Compound, System, Theory, Remark, Mean bond length in cation layer 7 (counted from the polarization's positive face) [Å], Mean bond length in cation layer 8 (counted from the polarization's positive face) [Å]
isolated slab with 8 metal-atom layers built from bulk ferroelectric Pca21 Hf0.5Zr0.5O2 in the (011) orientation, "polar axis c, Hf and Zr in alternate planes, at +1.5% biaxial strain, bare, faces named by its polarization as cut", r²SCAN+rVV10, "not checked against measurements; the film left that phase as it relaxed, and what it became depends on the search", 2.138, 2.115